Computed values

formula	symmetry	system	functional	DOS near EF (about ±0.2 eV) [states/eV per atom]
GaLa₂Ni₂	P4/mbm	(100) surface plane, 7.2 Å thick film	PBEsol	0.669